Calculated properties

With EAM (force field), we obtain for Co2PdNi2 (I4mm) (remark: without LO-TO splitting) a highest-frequency Γ mode without LO–TO splitting of 293 cm⁻¹.